an N vacancy near the interface of Si3N4 on Si(111), 5.4 Å into the amorphous Si3N4 from interface 1, at a site bonded to 3 Si / TASK (remark: one site in one model; one charge is only metastable; the same calculation in HSE06 missed its lab check) / transition level above valence band of Si (+1/0): 1.17 eV
interstitial O near the interface of SiO2 on Si(001), 0.4 Å into the Si from interface 1, bonded to 2 Si at charge +2, bonded to 2 Si at charge -2 / TASK (remark: one site in one model; one charge is only metastable; includes a wider rearrangement of the stack; its rebonding leaves an atom further out short of a bond; the defect moves or rebonds away from this site; the same calculation in HSE06 missed its lab check) / transition level above valence band of Si (0/-1): 3.13 eV / transition level above valence band of Si (0/-2): 2.15 eV